First-principles data

crystal, space group, method, result, observed
Sn2MnO6, P42/mnm, DFT-PBE, E_f -1.6 eV/atom, -
thorium monoxide (ThO), Fm-3m, hybrid DFT (HSE06), computed band gap 0.0 eV, -
K3Au3Bi2, P-3m1, r²SCAN+rVV10, volume per atom 38 Å³/atom, -
Si7O2N7H3, P1, DFT (r2SCAN), mass density 2.25 g/cm3; energy above the convex hull of competing phases 21 meV per atom; atomisation energy per atom 5.45 eV/atom, -
Cd3AgKS4, Cm, DFT (r2SCAN), net magnetization 0.0 μB/atom, -
BeMnO4H4, P21, DFT-PBE, E_f -1.4 eV/atom, -
Zn2NH2P, C2, DFT (r2SCAN), net magnetization 0.0 μB/atom, -
CsThI3, Imm2, r²SCAN+rVV10, volume per atom 45 Å³/atom, -
Rb2O2, Cmce, hybrid DFT (HSE06), computed minimum direct band gap 3.65 eV, -
V2O5, Cc, DFT (r2SCAN), energy above the convex hull of competing phases -50 meV per atom, -
Fe3LiO6, R3, PBE+U, volume per atom 10 Å³/atom, -
HfEu2BaO6, C2/m, DFT (r2SCAN), computed band gap 0.5 eV, -
Rh3Li4Ge, Pmn21, DFT (r2SCAN), mass density 6.42 g/cm3; atomisation energy per atom 3.60 eV/atom; Fermi-level density of states 0.521 per eV per atom, -
zinc telluride (ZnTe), -, r²SCAN+rVV10, E_f -0.5 eV/atom, "formation enthalpy = -120 kJ/mol (zincblende (B3), 298 K)"
RaSrSF2, P4/nmm, hybrid DFT (HSE06), computed minimum direct band gap 4.41 eV, -
SnNi4Mn4As3, I-42m, DFT (r2SCAN), maximum magnetic moment on an individual atom 3.77 μB; net magnetization 0.98 T; magnitude of the spin polarization at the Fermi level 54 %; energetic preference for ferromagnetism over the lowest-lying alternative ordering 177 meV per magnetic atom, -